m-hafnium(IV) oxide, Lu_Hf-Sc_Hf, charge -1, spin 1/2, about C1 symmetry, nucleus: O with 1 Sc at 2.10 Å, 1 Hf at 2.20 Å and 1 Lu at 2.24 Å, with the most spin by DFT-HSE06 (remark: this charge is never the stable one) -> ¹⁷O HFC principal value Aii (lowest in magnitude) 80.9 MHz, oxygen-17 hyperfine interaction tensor eigenvalue with the middle absolute value 81.8 MHz, ¹⁷O principal hyperfine coupling constant (largest in magnitude) -291 MHz, core-polarisation term of the isotropic ¹⁷O HFCC 105 MHz
zircon (ZrSiO₄), P_Si-V_Zr, charge 0, spin 1/2, about C1 symmetry, nucleus: O with 1 Si at 1.61 Å and 2 Zr at 2.15 to 2.28 Å, 2.75 Å from the atom with the most spin by DFT-HSE06 (remark: this charge is never the stable one) -> ¹⁷O HFC principal value Aii (lowest in magnitude) 2.68 MHz, oxygen-17 hyperfine interaction tensor eigenvalue with the middle absolute value 2.84 MHz, ¹⁷O principal hyperfine coupling constant (largest in magnitude) -9.56 MHz, core-polarisation term of the isotropic ¹⁷O HFCC 3.17 MHz
ordered Hf₀.₅Zr₀.₅O₂ in Pc, La_Hf-Sc_Hf, polar orthorhombic phase, Hf and Zr in alternate (001) planes, charge -1, spin 1/2, about C1 symmetry, nucleus: O with 1 O at 2.08 Å, 2 Zr at 2.17 to 2.29 Å, 1 Hf at 2.20 Å and 1 Sc at 2.31 Å, 2.08 Å from the atom with the most spin by DFT-HSE06 (remark: this charge is never the stable one) -> ¹⁷O HFC principal value Aii (lowest in magnitude) -16.5 MHz, oxygen-17 hyperfine interaction tensor eigenvalue with the middle absolute value -17.0 MHz, ¹⁷O principal hyperfine coupling constant (largest in magnitude) -213 MHz, core-polarisation term of the isotropic ¹⁷O HFCC 55.9 MHz
monoclinic zirconium(IV) oxide in P2₁/c, Pt_Zr center, charge +1, spin 1/2, about C1 symmetry, nucleus: O with 1 Pt at 1.96 Å and 2 Zr at 2.06 to 2.18 Å, 2.71 Å from the atom with the most spin by DFT-HSE06 -> ¹⁷O HFC principal value Aii (lowest in magnitude) 0.85 MHz, oxygen-17 hyperfine interaction tensor eigenvalue with the middle absolute value 1.52 MHz, ¹⁷O principal hyperfine coupling constant (largest in magnitude) -9.27 MHz, core-polarisation term of the isotropic ¹⁷O HFCC 2.15 MHz